Calculated properties

At the DD-r2SCAN level, Sc_Al in α-alumina (in its lowest form at each charge) (remark: the supercell may bias an open shell's anisotropy; not checked against measurements) shows a rate of change of the formation energy with equibiaxial tensile strain in (001), charge +1, Fermi level at the top of the valence band of -202 meV/%, a strain sensitivity of the defect formation energy under [100] uniaxial tensile stress, signed minimum over orientations (q = +1, Fermi level at VBM) of -84 meV/% and a max. dE_f/dε over orientations (uniaxial stress ∥ [100], tensile ε > 0, q = +1, EF = E_VBM) of -50 meV/%.